Simulation summary

Compound	Space group	Functional	∂E_g/∂p [meV/GPa]	Calculated bandgap volume deformation potential α_V [eV]	Calculated direct band gap deformation potential ∂E_g,dir/∂ln V [eV]	K [GPa]
cesium hexafluoroniobate	R-3	r2SCAN meta-GGA	-7.9	0.11	0.26	14.0
Ca2YBiO6	R-3	r2SCAN meta-GGA	74.3	-8.98	-8.44	121